Simulation summary

| crystal | symmetry | case | theory | remark | result |
|---|---|---|---|---|---|
| In3Ga3AlAs7 | R3m | - | DFT-HSE06 | - | theoretical direct gap Eg,dir 0.731 eV |
| TiSnPtS6 | R3, #146 | +2.4% biaxial (0001) strain at constant perpendicular cell length | r2SCAN+D3(BJ) | doubtful: the cells may differ in a second way, such as a distortion that only some of them made, so their differences needn't come from the stated change | total energy per atom referenced to zero strain 12.22 meV/atom |
| Ca2AuNi2 | Immm, #71 | - | DFT-PBEsol | - | vL (polycrystal) 4.199 km/s; transverse wave speed cT in a polycrystalline solid 2.161 km/s; elastic-constant Debye temperature TD 271.1 K |
| TiNiCuAl | P63mc | - | DFT-PBEsol | - | E_form -0.44 eV atom⁻¹ |